First-principles data

With PBE+D3(BJ), we obtain for PtHfS₄ [P2/m, No. 10] ((100) plane strained biaxially by +2.4%) (remark: without LO-TO splitting) a highest phonon wavenumber at q = 0 (without LO–TO splitting) of 337 cm⁻¹.
Calculations on NbFeBa₂O₆ [P4/mmm, No. 123] with PET-OMat-S (machine-learned potential) (remark: without LO-TO splitting) yield a highest phonon wavenumber at q = 0 (without LO–TO splitting) of 659 cm⁻¹.